Calculated properties

* Sr2ZnReO6 (I4/m): r2SCAN meta-GGA Curie point 127 K, mean-field estimate of the ordering temperature 165 K, T_CW 165 K, magnon bandwidth 168 meV